SrGa2O4 (010) (#40), outermost layer Ga2O2, subsurface O, from the bulk band edges / HSE06 / valence band maximum below the vacuum level: 8.00 eV